Simulation summary

crystal	space group	case	functional	remark	result
the reaction MoF5* + SiH3* → MoF4* + SiH3F* on Si-terminated tetragonal MoSi2(112)	-	-	optB88-vdW//rev-vdW-DF2	this method puts whole depositions too far uphill	energy change of the surface reaction, each species adsorbed on its own 0.18 eV
bare W(110)	-	reaction AlMe2(OiPr) → AlMe(OiPr)* + Me* (AlMe2(OiPr) = isopropoxodimethylaluminium) at a full inhibitor layer of acetylacetone (enol) (bound by Hacac → C5H7O2* + ½ H2; 2.7 per nm²), 1.48 nm² cell	r²SCAN+rVV10	not checked against measurements	ΔE, separated reactants → adsorbed products -0.22 eV
gas-phase reaction AlH2(vinyl) → AlH2 + vinyl	-	-	a collision-limit estimate on ωB97M-V//PBE0-D3(BJ)	not checked against measurements	upper limit of log10 k∞ (k∞ in s⁻¹) at 200 °C -24.7; upper limit of log10 k∞ (k∞ in s⁻¹) at 300 °C -17.2; upper limit of log10 k∞ (k∞ in s⁻¹) at 400 °C -12.0
gaseous Hf(NH2)2	-	name: diamidohafnium	r²SCAN-D4//ωB97X-D3(BJ)	not checked against measurements; more diffuse functions might bind the anion more	vertical detachment energy (VDE) of the anion 0.57 eV
NH2 on clean Ge(100)-p(2×2) with buckled dimers	-	adsorbed without dissociation, 0.78/nm²	r²SCAN+rVV10	this method missed its lab check	adsorption energy (negative if bound) -2.76 eV
uncovered (111) face of iridium	-	Cl atom (in Cl3MoO; bonded to Mo, and to Ir of the surface; Cl-Mo 2.51 Å, Cl-surface Ir 2.40 Å) of reacted MoOCl4 (split into Cl3MoO (on Ir) and Cl (on Ir)), adsorption density 0.98 nm⁻²	r²SCAN ΔSCF on r²SCAN+rVV10 geometries	not checked against measurements; other products may be lower	Cl 2p3/2 BE shift (after adding the work function of the surface without adsorbates, reference: Cl attached to Mo in MoOCl4 vapor) -2.04 eV; Cl 2p3/2 CLS in the initial-state approximation, relative to Cl bonded to Mo in gas-phase MoOCl4, after addition of the adsorbate-free slab's work function 0.34 eV; Cl 2p3/2 final-state shift (screening part only) vs. Mo-bonded Cl in MoOCl4(g), after adding the adsorbate-free surface work function -2.38 eV
Y–O cleavage reaction Y(OH)2(H2O)–OSi(OH)3 + H2O2 in water (yttrium silicate cluster model, O–O bond unbroken)	-	3 additional explicit H₂O, etchant at 1 mol L⁻¹, path starting with binding of the new group at the metal center	ωB97M-V/SMD//B3LYP-D4	this method missed its lab check; includes the metal's uptake of water; the metal may hold too few waters; forms with a further bridge, which can be much lower, were left out	Gibbs free energy at 25 °C of the 3rd intermediate (bond uncleaved, newly coordinated non-aqua ligand on the metal) minus that of the isolated reactants -36.5 kJ/mol; free energy of the Y–O bond-breaking transition state TS4 relative to the isolated reactants at 25 °C -10.7 kJ/mol; Gibbs free energy of the product complex relative to the separated reactants at 25 °C -32.7 kJ/mol
a-Al2O3 (7.2 OH/nm²)	-	reaction O-H* + MoOCl4 → O-MoOCl3* + HCl at a full inhibitor layer of aniline (bound by aniline + OH* → C6H6N* + H2O; 4.5 per nm²), supercell area of 1.11 nm²	optB88-vdW//r²SCAN+rVV10	not checked against measurements; from a constrained structure, not a true saddle; one patch of a glass that a learned potential made; the slab has a lower form	E_TS relative to the separated reactants 2.49 eV; inhibitor-induced shift in transition-state energy (inhibited minus uninhibited surface, each at its best site) 3.69 eV
Al2 Ti1	Cmmm, #65	point defect Ti_i, with lattice parameters ordered a < b	RPBE + defect scattering theory	not checked against measurements	average residual resistivity per at.% over crystal directions, dilute limit 49.3 μΩ cm per at.%
gas-phase reaction Al(hfac)Cl2 → AlCl2 + hfac	-	hfac: hexafluoroacetylacetonate	PBE0-D3(BJ)	not checked against measurements	heat of reaction, ΔH, at 298 K 558.2 kJ/mol; ΔS_rxn (298 K, 1 bar) 220 J/(mol K)
a-In–Ga–Zn–O with cation ratio In:Ga:Zn = 1:3:2	-	O atom (bonded to 1 In and 3 Zn; 2.78 Å from the defect) at interstitial H (charge +1; as a hydroxyl; nearest metals Zn at 2.4 Å, Zn at 2.5 Å, Ga at 2.6 Å, Zn at 2.7 Å and In at 2.7 Å)	LAK on r²SCAN geometries	such values missed their lab check; a learned potential made the glass	¹⁷O quadrupolar coupling constant C_Q -1.18 MHz
fluorinated β-Ga2O3(010), with 11.6 F per nm²	-	reaction Ga(NMe2)2* + F* → Ga vacancy + GaF(NMe2)2(g) at a top Ga atom (originally bonded to 3 F and 2 O), 1.37 nm² cell	rev-vdW-DF2//r²SCAN+rVV10	not checked against measurements; a state may be metastable; the surface is metastable, as it has a lower form	etch product desorption energy 4.83 eV
amorphous In-Ga oxide (In:Ga = 3:1)	-	H atom (neighbours In at 1.69 Å (which has 4 O); nearest O at 2.28 and 2.39 Å) at interstitial H (charge -1; as H on metal; nearest metals In at 1.7 Å, Ga at 2.3 Å, In at 3.0 Å, Ga at 3.2 Å and Ga at 3.2 Å)	HSE06 on r²SCAN geometries	such values missed their lab check, which had only other elements; a learned potential made the glass; the structure isn't a minimum in HSE06; usually not the lowest form at this charge; includes a lasting rearrangement of the glass	²H quadrupolar coupling constant (C_Q) 0.077 MHz; asymmetry parameter η of the electric field gradient tensor 0.11
β-Si3N4	P63/m, #176	point defect Rh_i, total magnetic moment 1 μB for q = +2 and 2 μB for q = +1	DD-r²SCAN	a lower electronic state was found; such barriers missed their lab check, and real ones can be far lower	E_b,p (classical, CC diagram, q = +1 before capture) 0.00 eV; activation barrier for capture of a hole at charge +1, Marcus model 0.00 eV
SiH2(NEt2)2 adsorbed on α-cristobalite SiO2(101) with 2.4 OSiMe3 and 2.4 OH per nm²	-	adsorbed without dissociation, 0.61/nm²	RPBE-D3//r²SCAN+rVV10	not checked against measurements; one of several forms of this termination	adsorption energy (negative if bound) -0.63 eV
gas-phase dissociative ionization e⁻ + InMePh → InPh + CH3⁺ + 2 e⁻	-	-	CCSD(T)//ωB97X-D3(BJ)	not checked against measurements	thermodynamic threshold (T = 0 K) 10.83 eV
Al2 Ba1 Ge2	I4/mmm, #139	at the r2SCAN equilibrium geometry	DFT-r2SCAN	-	areal ballistic conductance for transport normal to the (001) plane 0.123 ×10¹⁵ S/m²; areal ballistic conductance for transport normal to the (100) plane 0.142 ×10¹⁵ S/m²; areal ballistic conductance for transport normal to the (110) plane 0.139 ×10¹⁵ S/m²; areal ballistic conductance for transport normal to the (101) plane 0.142 ×10¹⁵ S/m²; areal ballistic conductance for transport normal to the (111) plane 0.140 ×10¹⁵ S/m²
a free-standing (001) film of 6 cation layers cut from polar orthorhombic (Pca21) Hf0.5Zr0.5O2	-	polar axis c, Hf and Zr in alternate planes, with 1 × (NH2⁻ added on the positive face and H⁺ added on the negative face) per 26 Å² cell	HSE06 on r²SCAN+rVV10 geometries	not checked against measurements; sensitive to the arrangement of H; the k-mesh can miss a band edge	electron affinity (EA) based on the bulk conduction band edge, on the face with positive polarisation charge 0.50 eV; electron affinity χ of the negatively poled surface, referenced to the bulk conduction band minimum 1.71 eV
Nb	Im-3m	(111) top surface, current along [10-1], single crystal with fully diffuse surfaces	r²SCAN + a Boltzmann size-effect model	the phonons aren't converged	resistivity at 295 K for a film thickness of 5 nm 23.2 μΩ-cm; resistivity at 295 K for a film thickness of 10 nm 21.3 μΩ-cm; resistivity at 295 K for a film thickness of 20 nm 20.4 μΩ-cm
Ag	Fm-3m, #225	point defect S_Ag	RPBE	the same calculation in PBEsol missed its lab check	Ω_rel 0.5 Å3; dE_f/dε for biaxial strain in the (111) plane, tension positive -3 meV/%; strain derivative of the defect formation energy under uniaxial tension along [100] 0 meV/%
amorphous In-Ga-Zn oxide (In:Ga:Zn = 3:2:1)	-	In atom (bonded to 6 O; 2.61 Å from the defect) at interstitial H (charge +1; as a hydroxyl; nearest metals Zn at 2.4 Å, Ga at 2.5 Å, In at 2.6 Å, In at 2.9 Å and Ga at 3.0 Å)	DFT-r2SCAN	not checked against measurements; a learned potential made the glass; without the cell's charged background, about 0.2 eV higher per unit of positive charge; with the core hole its sign may differ	In 1s binding energy shift in the initial-state approximation, relative to the In mean in the pristine film -0.09 eV; initial-state In 1s core-level shift (CLS) from the same atom's binding energy in the pristine structure -0.10 eV
F-covered TiN(100) at a coverage of 8.4 F atoms/nm², starting from the clean surface	-	cell area 0.71 nm²	r²SCAN+rVV10	-	work function Φ 6.61 eV; work function shift with respect to the unmodified surface 3.81 eV
c-Si	-	Zn_Si-Zn_Si complex, charge +1, spin 1/2, about C2h symmetry, nucleus: Si with 4 Si at 2.33 to 2.36 Å, 3.81 Å from the atom with the most spin, mean of 4 alike	DD-PBE0 on HSE06 geometries	probably depends on the cell's size; sensitive to the k-mesh	site spin magnetisation (Voronoi-cell integration) 0.011 electrons
amorphous InGaZnO4	-	Ga atom (bonded to 4 O at 1.81 to 1.91 Å), defect-free, quenched sample 4	DFT-r2SCAN	such values missed their lab check; a learned potential made the glass	C_Q (e²qQ/h) of ⁷¹Ga -12.5 MHz; asymmetry parameter η of the electric field gradient tensor 0.20